DFT results

| formula | symmetry | case | method | remark | surface energy [J/m²] | measured |
|---|---|---|---|---|---|---|
| tetragonal TiYGe | P4/nmm | (100) face, 4.0 Å film | LDA | doubtful: it includes the strain energy of another functional's geometry | 1.76 | - |
| cubic Ta | Im-3m | (110) face, 9.3 Å film | spline MEAM (force field) | - | 2.74 | Ta (bcc, Im-3m): mean surface energy 2.9 J/m² (best value, extrapolated to 0 K) |
| tetragonal ordered Hf0.5Ti0.5O2 | I-4m2 | (100) face, 7.8 Å film | GGA-PBE | - | 0.64 | - |
| rhombohedral AlTiO3 | R3c | (11-20) face, 5.0 Å film | MACE-MPA-0 (machine-learned potential) | - | 1.10 | - |
| GeSiO4 | Cmmm | (010) surface, 12.4 Å film | rigid-ion Morse (force field) | - | 1.85 | - |
| orthorhombic Al2Pt2Co | Imm2 | (010) face, 5.6 Å film | PET-OMat-S (machine-learned potential) | - | 1.70 | - |
| In3PAsSb | P3m1 | (11-20) surface, 6.6 Å film | PET-MAD-S 1.6+D3(BJ) (machine-learned potential) | - | 0.69 | - |
| trigonal GaAl2As3 | P3m1 | (11-20) face, 8.0 Å film | GGA-PBE | doubtful: it includes the strain energy of another functional's geometry | 0.65 | - |
| monoclinic WAs2 | C2/m | (110) face, 12.4 Å film | GGA-PBE | - | 0.98 | - |
| stishovite (SiO2) | P42/mnm | (100) surface, 19.0 Å film | GGA-PBE | - | 0.98 | SiO2 (amorphous): mean surface energy 0.26 J/m² (296 K, total surface energy, anhydrous, heat of solution) |
| monoclinic WNbSi4 | P21/m | (010) face, 9.1 Å film | MACE-MPA-0 (machine-learned potential) | - | 1.85 | - |
| hexagonal close-packed Ti | - | (11-20) face, 5.9 Å film | MEAM (force field) | - | 2.34 | Ti (P63/mmc): mean surface energy 1.7 J/m² |
| CuPt-ordered Ga0.5Al0.5As | - | (11-20) face, 10.0 Å film | GGA-PBEsol | - | 0.77 | - |
| InAlPAs | P3m1 | (11-20) surface, 6.1 Å film | GGA-PBEsol | - | 0.65 | - |
| trigonal AlGaInSb3 | P3m1 | (11-20) face, 8.9 Å film | PW91 | doubtful: it includes the strain energy of another functional's geometry | 0.41 | - |
| NaGaTe2 | I4/mcm | (101) surface, 15.5 Å film | r²SCAN | doubtful: it includes the strain energy of another functional's geometry | 0.37 | - |
| hexagonal TiAs | P63/mmc | (11-20) face, 5.5 Å film | r2SCAN+rVV10 | doubtful: it includes the strain energy of another functional's geometry | 1.68 | - |
| η-Ni3Ti | P63/mmc | (0001) face, 18.5 Å film | r²SCAN | doubtful: it includes the strain energy of another functional's geometry | 2.33 | - |
| wurtzite BN | - | (10-10) face, 6.6 Å film | non-SCC DFTB+LJ (tight binding) | - | -1.95 | - |
| O3-NaTiO2 | R-3m | (11-20) surface, 7.5 Å film | SevenNet-0 (machine-learned potential) | - | 0.76 | - |
| orthorhombic PtIrSi2 | Pmn21 | (100) face, 7.1 Å film | GGA-PBE | doubtful: it includes the strain energy of another functional's geometry | 1.92 | - |
| lautite (CuAsS) | Pnma | (010) surface, 3.8 Å film | PET-OMat-S (machine-learned potential) | - | 0.32 | - |
| trigonal Al3InSc2N6 | P31m | (10-10) face, 9.8 Å film | PET-OMat-S+D3(BJ) (machine-learned potential) | - | 1.71 | - |
| orthorhombic PdSi | - | (001) face, 9.1 Å film | GGA-PBE | - | 1.64 | - |
| wurtzite ZnO | P63mc | (10-10) surface, 11.2 Å film | PW91 | doubtful: it includes the strain energy of another functional's geometry | 0.94 | - |
| face-centered cubic Ru | - | (110) face, 13.2 Å film | EAM (force field) | - | 2.90 | - |
| monoclinic Cu2Pt | P21/m | (010) face, 5.4 Å film | r²SCAN | - | 1.94 | - |
| zinc blende TaC | - | (110) face, 11.9 Å film | GGA-PBEsol | - | 2.46 | TaC (phase not stated): mean surface energy 1.29 J/m² (1373 K) |
| CoB | Pnma | (001) surface, 3.9 Å film | r²SCAN | doubtful: it includes the strain energy of another functional's geometry | 3.28 | - |
| NiSbSe | P213 | (001) surface, 9.0 Å film | MACE-MPA-0 (machine-learned potential) | - | 0.50 | - |
| trigonal KRbGeF6 | P3m1 | (11-20) face, 8.8 Å film | PET-MAD-S 1.6 (machine-learned potential) | - | 0.44 | - |
| Ga2Al3P2As3 | Imm2 | (100) surface, 5.9 Å film | TPSS | doubtful: it includes the strain energy of another functional's geometry | 0.78 | - |